{"formula": "V₇Au", "sg": "#139", "xc": "r2SCAN", "unscreened Drude plasma energy [eV]": 3.95, "lowest bare plasma energy over all polarisations [eV]": 3.86, "ħω of the lowest plasmon [eV]": 14.71, "−ε′/ε″ (633 nm)": 0.22, "solar-weighted absorptance of an optically thick sample [%]": 35, "luminous transmittance of a 10 nm thick film [%]": 20}
{"formula": "La₂CuZn", "sg": "#123", "xc": "r2SCAN", "unscreened Drude plasma energy [eV]": 4.59, "ħω of the lowest plasmon [eV]": 11.63, "−ε′/ε″ (633 nm)": 0.12, "solar-weighted absorptance of an optically thick sample [%]": 38, "luminous transmittance of a 10 nm thick film [%]": 24, "spectral extent of optical hyperbolicity [eV]": 0.00}
{"formula": "PtCu2Au", "sg": "Fm-3m", "xc": "r2SCAN", "unscreened Drude plasma energy [eV]": 6.57, "−ε′/ε″ (633 nm)": 0.65, "solar-weighted absorptance of an optically thick sample [%]": 31, "luminous transmittance of a 10 nm thick film [%]": 31, "mean imaginary dielectric constant ε₂ due to interband transitions at wavelengths of 800 to 2500 nm": 28}
{"formula": "La₂Sb", "sg": "#139", "xc": "r2SCAN+rVV10", "unscreened Drude plasma energy [eV]": 3.06, "lowest bare plasma energy over all polarisations [eV]": 1.72, "ħω of the lowest plasmon [eV]": 11.73, "solar-weighted absorptance of an optically thick sample [%]": 51, "luminous transmittance of a 10 nm thick film [%]": 36, "spectral extent of optical hyperbolicity [eV]": 0.00}